Ga solute at the Σ9(114)[1-10] STGB in bcc Mo, solute concentration at the boundary of 1 atom/0.84 nm²
functional: RPBE
remark: the same calculation in r2SCAN missed its lab check
segregation energy from a substitutional site in bulk Mo (negative if bound) (most stable site): -0.66 eV

Sc at the coincidence interface of Mo(110) with TiN(001), substituting on the most compressed Mo site, one solute atom per 0.84 nm², matched at 12:10 surface cells, rotated by 26.2°, TiN strained by -1.9% and -4.1%
functional: DFT-r2SCAN
remark: not checked against measurements; an idealized interface, with no sites tried inside the TiN
segregation energy from a substitutional site in bulk Mo (negative if bound): 0.44 eV